DFT results

Crystal & Space group & Method & Result \\
\hline
Ga7N2P2As3 & R3m & DFT (r2SCAN) & theoretical band gap 0.00 eV \\
FePdNi & C2/m & DFT (PBEsol) & bulk modulus 206 GPa \\